Q: What does r2SCAN + Landauer transport give for interstitial O at the Σ = 51 asymmetric grain boundary (1 -4 0)/(-10 -2 7) (48.9°) in bcc-Mo (site ranked 1 of 121 by stability with a machine-learned interatomic potential (1 = most stable), 0.81 solute atoms/nm²) (remark: this method missed its lab check on pure metals' clean boundaries)?
A: The solute-induced increase in specific grain boundary resistance is 0.052 fΩ m², the ASR (area-specific resistance) is 1.07 fΩ m², the 1 − T̄ for electrons incident from the (1 -4 0) grain (T̄ = mean transmission probability) is 57.6 %, the 1 − T̄ for electrons incident from the (-10 -2 7) grain (T̄ = mean transmission probability) is 55.4 % and the Landauer conductance divided by cross-sectional area is 0.5277 ×10¹⁵ S/m².

Task: estimate the LAK + Landauer transport result for interstitial O at an asymmetric Σ75 (3 -4 0)/(2 -11 10) GB in fcc Rh, 52.2° (site ranked 20 of 164 by stability with a machine-learned interatomic potential (1 = most stable), 0.92 solute atoms/nm²) (remark: the same calculation in r2SCAN missed its lab check on pure metals' clean boundaries; the solute changed the boundary's structure).
Answer: solute-induced increase in specific grain boundary resistance 0.009 fΩ m², ASR (area-specific resistance) 0.412 fΩ m², 1 − T̄ for electrons incident from the (3 -4 0) grain (T̄ = mean transmission probability) 49.3 %, 1 − T̄ for electrons incident from the (2 -11 10) grain (T̄ = mean transmission probability) 48.9 % and Landauer conductance divided by cross-sectional area 1.192 ×10¹⁵ S/m²

Q: What does r2SCAN + Landauer transport give for Al-site Sn in the Σ5 (310)/[001] symmetric tilt GB of NiAl with the CsCl structure (3.86 solute atoms/nm²) (remark: this method missed its lab check on pure metals' clean boundaries; may not be converged)?
A: The solute-induced increase in specific grain boundary resistance is 0.131 fΩ m², the ASR (area-specific resistance) is 0.705 fΩ m², the mean electron reflection probability is 41.4 % and the Landauer conductance divided by cross-sectional area is 0.5867 ×10¹⁵ S/m².

Q: What does LAK + Landauer transport give for S at the Σ13 (320)[001] symmetric tilt grain boundary in fcc Cu (substituting for Cu, 1.45 solute atoms per nm²) (remark: the same calculation in r2SCAN missed its lab check on pure metals' clean boundaries; may not be converged)?
A: The solute-induced increase in specific grain boundary resistance is 0.219 fΩ m², the ASR (area-specific resistance) is 0.339 fΩ m², the mean electron reflection probability is 28.3 % and the Landauer conductance divided by cross-sectional area is 0.8331 ×10¹⁵ S/m².

Task: estimate the LAK + Landauer transport result for Cl on the Al site at the Σ5 (210)[001] symmetric tilt grain boundary of L1_2 Al3Sc (2.68 solute atoms/nm²) (remark: the same calculation in r2SCAN missed its lab check on pure metals' clean boundaries; the solute changed the boundary's structure).
Answer: solute-induced increase in specific grain boundary resistance 0.62 fΩ m², ASR (area-specific resistance) 2.19 fΩ m², mean electron reflection probability 55.7 % and Landauer conductance divided by cross-sectional area 0.2545 ×10¹⁵ S/m²

Task: estimate the r2SCAN + Landauer transport result for H at the symmetric tilt GB in hcp Ru with boundary plane (10-13) and tilt axis [1-210] (interstitial solute, N/A = 1.5 nm⁻²) (remark: this method missed its lab check on pure metals' clean boundaries; may not be converged).
Answer: solute-induced increase in specific grain boundary resistance 0.004 fΩ m², ASR (area-specific resistance) 0.322 fΩ m², mean electron reflection probability 36.2 % and Landauer conductance divided by cross-sectional area 1.124 ×10¹⁵ S/m²

Q: What does r2SCAN + Landauer transport give for Ta substituting for Al at the Σ5 (310)[001] symmetric tilt grain boundary in CsCl-type RuAl (3.55 solute atoms per nm²) (remark: this method missed its lab check on pure metals' clean boundaries; the solute hardly binds there; the solute's site lies off the boundary plane; may not be converged)?
A: The solute-induced increase in specific grain boundary resistance is 0.12 fΩ m², the ASR (area-specific resistance) is 2.52 fΩ m², the mean electron reflection probability is 76.6 % and the Landauer conductance divided by cross-sectional area is 0.3047 ×10¹⁵ S/m².

Q: What does LAK + Landauer transport give for a twinned bicrystal of MnP-type NiSi with hydrogen in the interstices of its (111) twin boundary (0.88 solute atoms/nm²) (remark: the same calculation in r2SCAN missed its lab check on pure metals' clean boundaries; may not be converged)?
A: The solute-induced increase in specific grain boundary resistance is 0.030 fΩ m², the ASR (area-specific resistance) is 1.65 fΩ m², the mean electron reflection probability is 50.1 % and the Landauer conductance divided by cross-sectional area is 0.3031 ×10¹⁵ S/m².

Q: What does LAK + Landauer transport give for P segregated to the Σ11 (113)[1-10] symmetric tilt GB in face-centred cubic Ir (substitutional at Ir site, 8.16 solute atoms/nm²) (remark: the same calculation in r2SCAN missed its lab check on pure metals' clean boundaries; the solute changed the boundary's structure; may not be converged)?
A: The solute-induced increase in specific grain boundary resistance is 0.39 fΩ m², the ASR (area-specific resistance) is 0.689 fΩ m², the mean electron reflection probability is 58.0 % and the Landauer conductance divided by cross-sectional area is 0.8428 ×10¹⁵ S/m².

Task: estimate the PBEsol + Landauer transport result for an interstitial F solute at the (131) twin grain boundary in C54-type TiSi2 (2.74 nm⁻² solute, setting a < b < c) (remark: the same calculation in r2SCAN missed its lab check on pure metals' clean boundaries; may not be converged).
Answer: solute-induced increase in specific grain boundary resistance -0.030 fΩ m², ASR (area-specific resistance) 1.89 fΩ m², mean electron reflection probability 54.0 % and Landauer conductance divided by cross-sectional area 0.2864 ×10¹⁵ S/m²